Simulation summary

Crystal & Symmetry & Case & Theory & Remark & Result & observed \\
\hline
KHgSe & - & (001) film, about 7 Å thick (on the ordered crystal's own axes) & DFT (PBEsol) & - & unit-cell edge length a 4.446 Å; b 11.27 Å; nearest-neighbor distance averaged over all atoms 2.925 Å; z_max − z_min of the atomic positions 4.259 Å & - \\
monoclinic Ga2B3P5 & Cm & - & MN15-L & - & onset energy of strong light absorption (abs. coeff. 10/μm) 3.474 eV; spectral reflectance at 589 nm 28.30 %; index of refraction at 589 nm 3.273; extinction coefficient at 589 nm 0.018; index of refraction at 193 nm 2.672; extinction coefficient at 193 nm 3.408 & - \\
ZrSnTeS3 & - & free-standing 2D crystal & DFT (r2SCAN) & doubtful & workfunction 5.7 eV & - \\
orthorhombic SrNi2Ge2 & Fmmm & - & HSEsol & - & theoretical band gap 0.0 eV & SrNi2Ge2 (ThCr2Si2 type, I4/mmm): band gap 0 eV (a metal, no gap) \\
In2MnNiO6 & P21/c & - & HSEsol & - & theoretical band gap 2.9 eV & - \\
trigonal Ga2AlP3 & P3m1 & Zn_{Al} center (site 1 of 2), 1 in 8 & DFT-LDA & doubtful: it includes the strain energy of another functional's geometry & substitution energy 1.4 eV & - \\
triclinic Cu2Ga4S6IBr & P1 & - & DFT (PBEsol) & doubtful: it relaxed to a cell whose proportions differ from the given one's by over 8% & mean atomic volume 22 Å³ per atom & - \\
La2Zr2O7 & Fd-3m & Sb substituting for Zr, 1 in 8 & HISS & - & theoretical widest band gap in the vicinity of the Fermi level 4.122 eV; theoretical E_gap (HOMO-LUMO) 1.313 eV; net spin magnetization integrated over the cell 1 Bohr magnetons; largest single-site spin moment (m_max) 0.236 Bohr magnetons & - \\
tetragonal Nb2MoNi & P4/mmm & - & SCAN+rVV10 & - & DOS within ~0.4 eV of E_F 0.892 states/eV per atom & - \\
Ti3TaNb2Ru6 & P-3m1 & - & DFT (PBEsol) & - & theoretical band gap 0.0 eV & - \\
trigonal BaCaZn2Sn2 & P-3m1 & neutral V_{Ba} center, 24-atom cell & r2SCAN+SOC & doubtful & DOS within ~0.4 eV of E_F 0.388 states/eV per atom & - \\
tetragonal MgZrRh & P4/nmm & - & DFT (PBEsol) & - & DOS within ~0.2 eV of E_F 0.546 states/eV per atom; Hill shear modulus 55.19 GPa; Young's modulus E in the Hill approximation 137.3 GPa; elastic stiffness coefficient c11 179.3 GPa; elastic stiffness coefficient c12 80.24 GPa; elastic stiffness coefficient c13 58.13 GPa & - \\
V2Pd5 & C2/c & - & hybrid DFT (HSE06) & - & magnetic moment per atom 0.7 μB/atom & - \\
D022 TaAl3 & I4/mmm & Re_{Al} center (site 1 of 2), 1 in 27 & DFT (PBEsol) & - & DOS within ~0.4 eV of E_F 0.317 states/eV per atom & - \\
cubic TaNbMoMn(110) surface & F-43m & 4.4 Å film & hybrid DFT (HSE06) & doubtful & DOS within ~0.2 eV of E_F 0.837 states/eV per atom & - \\
cubic TiCoNiAl & F-43m & Pd_{Co} center, 1 in 8 & DFT (PBEsol) & - & substitution energy -0.2 eV & - \\
BeZnTe2 & P3m1 & In substituting for Zn, 1 in 9 & DFT (r2SCAN) & - & unit-cell edge length a 4.168 Å; cell length c 6.947 Å; avg. dopant–NN distance (4 neighbors) 2.851 Å; change in average atomic volume 2.074 % & - \\
L12 Pt3Sn(311) surface & Pm-3m & 4.8 Å film & hybrid DFT (HSE06) & - & theoretical band gap 0.0 eV & - \\
Ti4InGeC2 & P-6m2 & - & DFT (r2SCAN) & - & mean atomic volume 14 Å³ per atom & - \\
tetragonal YZrAs & I4/mmm & neutral As_{Y} center, 30-atom cell & DFT (r2SCAN) & - & average outward breathing displacement of the defect's nearest neighbours 0.150 Å; largest atomic shift in the host crystal 0.165 Å & - \\
rhombohedral BaTl2Cr2O8 & R-3m & neutral O_{i} center, 26-atom cell & DFT-LDA & - & net spin magnetization integrated over the cell 2 Bohr magnetons; largest single-site spin moment (m_max) 1.146 Bohr magnetons & - \\
monoclinic Rb2CaZn2Se4(010) surface & C2/m & 8.2 Å film & r2SCAN+rVV10 & - & ionization energy 4.2 eV & - \\
Ba2PtSi & R3m & neutral Pt-on-Si antisite, 28-atom cell, from the pure elements & PET-MAD-S 1.6 (machine-learned potential) & - & formation energy -0.1 eV & - \\
Hf4SnS10 & C2/m & sheet, 2 layers & rev-vdW-DF2 & - & electron affinity χ 5.7 eV & - \\